[PBEsol on HSE06 geometries] 4H-SiC (P63mc), Be on Si's site next to F on C's site, 4H polytype, charge 0, spin 1/2, on the hexagonal site of Si and the quasi-cubic site of C, about C1 symmetry (remark: this charge is never the stable one): integrated spin density summed over all Be sites = 0.03 electrons, integrated spin density summed over all C sites = 0.23 electrons, integrated spin density summed over all F sites = 0.10 electrons, integrated spin density summed over all Si sites = 0.64 electrons